Simulation summary

Cd4Cu2S5O in C2/m by v2-sregTM -> calculated electronic band gap 0.0 eV
Cr4AgHgSe8 in F-43m, ↑↑↓↓ spin order by DFT-r2SCAN -> calculated electronic band gap 0.0 eV
C7H6ClN3O4S2 in P1, ε_biax = +1.5% in the (001) plane, all other strains zero by HSE06+D3 -> calculated electronic band gap 4.6 eV
PSnF7 in P-1 by evGW0@PBEsol -> calculated electronic band gap 8.2 eV
Hf2RuPt3Si4 in P-4m2, at 15 GPa by LAK -> calculated electronic band gap 0.0 eV
C3H6CrN2O6 in P21/m, (001)-plane biaxial strain: -0.75% by PBEsol0 -> calculated electronic band gap 3.6 eV
GeSi5 in R32 by DFT-HSE06 -> calculated electronic band gap 1.0 eV
NaBiCl6 in R-3m by GW (G0W0@HSE06) -> calculated electronic band gap 3.4 eV